Simulation summary

When Co1 F6 Li1 Sr1 (#14) is calculated with r2SCAN+U, the Pugh ratio (K/G) is 2.16, the longitudinal acoustic velocity is 4.91 km s⁻¹, the shear wave velocity is 2.63 km s⁻¹, the average sound velocity is 2.94 km s⁻¹, the T_D is 372 K and the κ_min is 1.0 W m-1 K-1.

We ran DFT-r2SCAN on F4 H2 Rb1 Tl1 (#97) and found that its cell volume per atom is 15 Å³ per atom.